## NaCuFeTeSe [P3m1]
PBEsol results
computed Eg: 0.0 eV

## Na2MnTeO6 [R3], no spin
LAK results
computed Eg: 0.0 eV

## MnFe4Co2Ni [I4/mmm]
HSE06 results
computed Eg: 0.0 eV

## tetragonal Tl2SeCl4Br2 [I4/mmm], +3% (001) biaxial strain
TM results
computed Eg: 2.2 eV

## LiYI4 [P-1]
HSE06+D3 results
computed Eg: 3.5 eV

## SrCa3Rh2Ag2N2 [Fmmm]
PBEsol results
computed Eg: 0.0 eV

## monoclinic ordered Cd2Sn0.5Si0.5O4 [P2/m]
optB88-vdW results
computed Eg: 0.5 eV

## trigonal Fe2Al2Si [P-3m1]
PBEsol results
computed Eg: 0.0 eV

## cubic Rb2LiNiF6 [Fm-3m], spin-unpolarized
PBEsol results
computed Eg: 0.0 eV

## ZnCl2, 2D slab
vdW-DF-C09 results
computed Eg: 4.9 eV

## tetragonal Sr2Pt4Si3 [I-4m2], -2% (100) biaxial strain
PBEsol results
computed Eg: 0.0 eV

## Ge3Si2C [P3m1], +2% biaxial strain in the (10-10) plane
LDA results
computed Eg: 0.0 eV

## Y3Ni4Sn4 [Immm]
HSE06 results
computed Eg: 0.0 eV

## rhombohedral FeNi2Au [R-3m], under biaxial strain of +1.5% in the (0001) plane, other dimensions fixed
PBEsol+DMFT results
computed Eg: 0.0 eV

## trigonal TeAs2 [P-3m1], at a pressure of 0.5 GPa
SCAN+rVV10 results
computed Eg: 0.0 eV

## monoclinic AlNbO4, uniaxial [010] strain of +1.6%
PBE0@PBE results
computed Eg: 6.2 eV